First-principles data

CsLiNpCl6 in P-31c
functional: r²SCAN+rVV10
absolute local spin moment on Np including SOC: 2.72 Bohr magnetons
total spin mag. moment incl. SO coupling: 2.87 μB per formula unit

trigonal F6 K1 Np1 in P-31c, trigonal
functional: r²SCAN+U
absolute local spin moment on Np including SOC: 1.68 Bohr magnetons
total spin mag. moment incl. SO coupling: 1.90 μB per formula unit

orthorhombic S3 Sr1 U1 in Pnma, orthorhombic
functional: DFT (r2SCAN)
absolute local spin moment on U including SOC: 1.80 Bohr magnetons
total spin mag. moment incl. SO coupling: 1.89 μB per formula unit

monoclinic Br6 H2 Pu1 in C2/c, monoclinic
functional: r²SCAN+rVV10
absolute local spin moment on Pu including SOC: 3.79 Bohr magnetons

monoclinic Ac1 Ce2 Rb3 Se6 in C2/m, monoclinic
functional: r²SCAN+rVV10
absolute local spin moment on Ce including SOC: 1.01 Bohr magnetons

monoclinic Fe1 Mg2 O8 Ta2 in C2/c, monoclinic
functional: r²SCAN+U
absolute local spin moment on Fe including SOC: 3.43 Bohr magnetons
total spin mag. moment incl. SO coupling: 4.00 μB per formula unit

Rb2PaI2Cl4 in I4/mmm
functional: r²SCAN+rVV10
absolute local spin moment on Pa including SOC: 0.85 Bohr magnetons

tetragonal Ba1 Bi1 Sr1 in P4/nmm, tetragonal
functional: r²SCAN+rVV10
absolute local spin moment on Sr including SOC: 0.20 Bohr magnetons

trigonal Cl6 Tl1 V1 Y1 in P-31c, trigonal
functional: r²SCAN+U+rVV10
absolute local spin moment on V including SOC: 2.50 Bohr magnetons

Cu3Cr4Te8 in Imm2
functional: DFT (r2SCAN)
absolute local spin moment on Cr including SOC: 3.15 Bohr magnetons
total spin mag. moment incl. SO coupling: 11.72 μB per formula unit

orthorhombic Cs1 Np1 O6 V1 in Imma, orthorhombic
functional: DFT (r2SCAN)
absolute local spin moment on Np including SOC: 0.94 Bohr magnetons

monoclinic N6 Np1 Sr3 Zr2 in C2/m, monoclinic
functional: DFT (r2SCAN)
absolute local spin moment on Np including SOC: 2.34 Bohr magnetons

tetragonal Co4 Hf5 Mn1 in P4/mmm, tetragonal
functional: DFT (r2SCAN)
absolute local spin moment on Mn including SOC: 0.24 Bohr magnetons
total spin mag. moment incl. SO coupling: 3.31 μB per formula unit

BiRhGeO6 in P-31c
functional: DFT (r2SCAN)
absolute local spin moment on Rh including SOC: 0.72 Bohr magnetons

orthorhombic Am2 O9 P2 in Cmce, orthorhombic
functional: DFT (r2SCAN)
absolute local spin moment on Am including SOC: 4.20 Bohr magnetons

monoclinic Cs2 Pa2 Se6 U1 in C2/m, monoclinic
functional: r²SCAN+rVV10
absolute local spin moment on Pa including SOC: 1.12 Bohr magnetons
absolute local spin moment on U including SOC: 2.49 Bohr magnetons
total spin mag. moment incl. SO coupling: 5.74 μB per formula unit

SrU(BO3)2 in R-3
functional: r²SCAN+U
absolute local spin moment on U including SOC: 1.62 Bohr magnetons
total spin mag. moment incl. SO coupling: 1.91 μB per formula unit

pyrochlore Hg2Ni2OF6
functional: r²SCAN+U
absolute local spin moment on Ni including SOC: 1.74 Bohr magnetons

Ti2MnPdPt2Al2 in P-4m2
functional: DFT (r2SCAN)
absolute local spin moment on Mn including SOC: 3.28 Bohr magnetons

orthorhombic Ir5 V1 Zr6 in Cmmm, orthorhombic
functional: DFT (r2SCAN)
absolute local spin moment on V including SOC: 0.84 Bohr magnetons

tetragonal Fe1 O6 Ta2 in P4_2/mnm, tetragonal
functional: r²SCAN+U
absolute local spin moment on Fe including SOC: 3.49 Bohr magnetons

monoclinic Ca2 Cl8 Pu1 Rb1 in P2/m, monoclinic
functional: r²SCAN+U
absolute local spin moment on Pu including SOC: 4.56 Bohr magnetons
total spin mag. moment incl. SO coupling: 4.86 μB per formula unit

tetragonal Fe3 Ta1 V2 in P4/mmm, tetragonal
functional: DFT (r2SCAN)
absolute local spin moment on Ta including SOC: 0.23 Bohr magnetons
absolute local spin moment on V including SOC: 1.28 Bohr magnetons
total spin mag. moment incl. SO coupling: 2.81 μB per formula unit

tetragonal Cr1 Pd2 Pt1 in I-4m2, tetragonal
functional: DFT (r2SCAN)
absolute local spin moment on Cr including SOC: 3.24 Bohr magnetons

Li2ReCl6 in Pnnm
functional: DFT (r2SCAN)
absolute local spin moment on Re including SOC: 1.79 Bohr magnetons

Ba3MgRe2O9 in P-3m1
functional: DFT (r2SCAN)
absolute local spin moment on Re including SOC: 0.65 Bohr magnetons

tetragonal Al1 Hf1 In1 Sc1 in P4mm, tetragonal
functional: DFT (r2SCAN)
absolute local spin moment on Sc including SOC: 0.36 Bohr magnetons
total spin mag. moment incl. SO coupling: 0.57 μB per formula unit

monoclinic F7 Na3 U1 in Cm, monoclinic
functional: r²SCAN+U
absolute local spin moment on U including SOC: 1.57 Bohr magnetons
total spin mag. moment incl. SO coupling: 1.90 μB per formula unit

monoclinic Cs1 I4 Ni1 Tl1 in P2_1/m, monoclinic
functional: r²SCAN+U+rVV10
absolute local spin moment on Ni including SOC: 1.56 Bohr magnetons

monoclinic Cl6 Hg3 Pu1 Se2 in C2/m, monoclinic
functional: r²SCAN+rVV10
absolute local spin moment on Pu including SOC: 3.67 Bohr magnetons

cubic Br6 K2 Li1 U1 in Fm-3m, cubic
functional: r²SCAN+U
absolute local spin moment on U including SOC: 2.66 Bohr magnetons
total spin mag. moment incl. SO coupling: 2.90 μB per formula unit

NaAg2SnCl8 in P2/m
functional: r²SCAN+rVV10
absolute local spin moment on Ag including SOC: 0.21 Bohr magnetons